Simulation summary

Formula, Symmetry, Case, Theory, Calculated bandgap energy [eV]
Be₄Si₃CN₈, C2, -, SG4, 3.31
VMo₂O₈, P-3m1, -, r2SCAN+rVV10, 0.00
Zr₃NbCu₂, P4/mmm, -, DFT-r2SCAN, 0.00
Cs2AgAuCl2Br4, I4/mmm, "(100) surface, 3.8 Å film", DFT-r2SCAN, 1.30